Crystal, Symmetry, Case, Method, Remark, Result
TiTaN₂, I4₁/amd, "migration of the Fe_N–V_N pair, an ordered alloy", RPBE on r²SCAN geometries, not checked against measurements; activation energies built on it missed their lab check, "diffusion barrier along [010] 2.00 eV; upper bound on the 3D migration barrier 2.03 eV; highest saddle-point energy for solute jumps, relative to the most stable solute–vacancy pair 0.93 eV"
Nb₂N, P3̄1m, migration of the Ga interstitial, RPBE on r²SCAN geometries, not checked against measurements, "migration barrier within the (001) plane 1.66 eV; migration barrier in all three dimensions 2.88 eV; transition-state solution energy of Ga, highest saddle, vs. elemental bulk Ga 6.12 eV; energy of the true interstitial relative to the lowest-energy configuration, in which it occupies a host site 0.41 eV; interstitial migration energy E_m along a path that never takes a substitutional site 1.25 eV"
diffusion of the interstitial H along the (103)[010] symmetric tilt grain boundary in C11b WSi2, -, -, RPBE, not checked against measurements, "diffusion barrier along [010] 0.25 eV; diffusion barrier along [3̄01] 0.73 eV; migration barrier along the easiest direction, referenced to bulk -0.07 eV; migration barrier in the easiest direction minus the bulk's, plus the segregation energy -0.25 eV"
diffusion of the interstitial C in bulk C54 TiSi2, -, -, r²SCAN, this method missed its lab check, activation barrier for migration 0.98 eV
diffusion of the interstitial H along the Σ19 (331)[1-10] symmetric tilt grain boundary in diamond-cubic Si, -, charge -1, HSE, not checked against measurements; no finite-size charge correction, diffusion barrier along [11̄0] 0.22 eV
TiB₂, P6/mmm, "vacancy-mediated Ta diffusion, on Ti's site, paired with a vacancy of Ti", RPBE on r²SCAN geometries, not checked against measurements; activation energies built on it missed their lab check, "migration barrier within the (001) plane 7.35 eV; upper bound on the 3D migration barrier 10.33 eV; highest saddle-point energy for solute jumps, relative to the most stable solute–vacancy pair 7.35 eV"
HfB2, P6/mmm, Na migration by the interstitial mechanism, PBEsol on r²SCAN geometries, not checked against measurements, migration barrier within the (001) plane 0.74 eV; migration barrier in all three dimensions 2.22 eV
Ni₂Al₃, P3̄m1, "vacancy-mediated K diffusion, on Al's site, paired with a vacancy of Al", PBEsol on r²SCAN geometries, not checked against measurements; an upper bound; activation energies built on it missed their lab check, migration barrier within the (001) plane 3.40 eV; upper bound on the 3D migration barrier 4.04 eV
diffusion of the O vacancy along the Σ3 (112)[1-10] symmetric tilt grain boundary in rock-salt MgO, -, charge 0, r²SCAN, this method missed its lab check, diffusion barrier along [11̄0] 2.78 eV; diffusion barrier along [111̄] 2.78 eV
IrSi, Pnma, "Cu migration by the vacancy mechanism, on Si's site, paired with a vacancy of Si, axes b < a < c", optB86b-vdW on r²SCAN geometries, not checked against measurements; activation energies built on it missed their lab check, "diffusion barrier along [010] 0.69 eV; upper bound on the 3D migration barrier 1.55 eV; highest saddle-point energy for solute jumps, relative to the most stable solute–vacancy pair 0.38 eV"
HfN, Fm-3m, "In migration by the vacancy mechanism, on Hf's site, paired with a vacancy of Hf", optB86b-vdW on r²SCAN geometries, not checked against measurements; activation energies built on it missed their lab check, "migration barrier in all three dimensions 4.59 eV; highest saddle-point energy for solute jumps, relative to the most stable solute–vacancy pair 1.66 eV"
TiSi, Pnma, "migration of the Ta interstitial, axes b < c < a", optB86b-vdW on r²SCAN geometries, not checked against measurements, "migration barrier within the (100) plane 1.64 eV; migration barrier in all three dimensions 1.70 eV; transition-state solution energy of Ta, highest saddle, vs. elemental bulk Ta 7.02 eV"